Calculated properties

Task: estimate the r²SCAN result for BeAlF5 [No. 85].
Answer: formation energy -3.69 eV/atom

Task: estimate the r²SCAN result for Sc2SiTe [No. 166].
Answer: formation energy -1.07 eV/atom